Calculations on TiVIrAl [F-43m, cubic] with r2SCAN yield a bulk modulus of 193 GPa.

With r²SCAN+rVV10, we obtain for C8H11Cl2CuN2 [P-1, triclinic] a bulk modulus of 18 GPa.

With r2SCAN, we obtain for Sc2ZrInB [P4/mmm, tetragonal] a bulk modulus of 95 GPa.

With r2SCAN, we obtain for LaYCrN4 [P21/m, monoclinic] a bulk modulus of 109 GPa.

With r2SCAN, we obtain for ErPdP [Pnma, orthorhombic] a bulk modulus of 130 GPa.

Calculations on Li3MnO4 [Pmn21, orthorhombic] with r²SCAN+U yield a bulk modulus of 70 GPa.

With r2SCAN, we obtain for Ca3Mg2Cu4 [C2/m, monoclinic] a bulk modulus of 45 GPa.

With r2SCAN, we obtain for Sc2NiSn6 [Cmmm] a bulk modulus of 74 GPa.

With r2SCAN, we obtain for Pd5GeP [P4/mmm, tetragonal] a bulk modulus of 176 GPa.

With r2SCAN, we obtain for YCuOS [Pmmn, orthorhombic] a bulk modulus of 104 GPa.

Calculations on Hf3Fe2Zn3 [P-62m, hexagonal] with r2SCAN yield a bulk modulus of 118 GPa.

Calculations on Cr2Mn3C2 [C2/c] with r2SCAN yield a bulk modulus of 146 GPa.